Computed values

Sr5Pd2Ag in Fmmm, neutral Sr vacancy (4-fold site), 32-atom cell, from the pure elements; DFT (r2SCAN); formation energy E_f: 0.6 eV